Simulation summary

We ran r²SCAN+rVV10 on cubic K2CuRhBr6 (#225) and found that its electron density-of-states effective mass is 0.74 m₀, its 300 K effective density of conduction-band states NC is 1.6e+19 cm⁻³, its energy separation to the next conduction band is 2.12 eV, its effective mass (holes) is 0.63 m₀, its density of states effective mass of holes is 5.7 m₀ and its NV (300 K) is 3.4e+20 cm⁻³.

When monoclinic Cu3GeO4 (#8) is calculated with r2SCAN, the μ0M is 0.13 T and the DOS spin polarization at EF is -100 %.

We ran r²SCAN+rVV10 on rhombohedral Rb3Ce3HfS8 (#166) and found that its mean Rb Bader volume is 28.1 Å^3, its mean Ce Bader volume is 20.7 Å^3, its mean Hf Bader volume is 12.7 Å^3 and its mean S Bader volume is 33.8 Å^3.

We ran r2SCAN on monoclinic La3Mg2Pd4 (#12) and found that its width of the hyperbolic frequency range is 0.00 eV and its average interband ε₂ between 800 and 2500 nm is 39.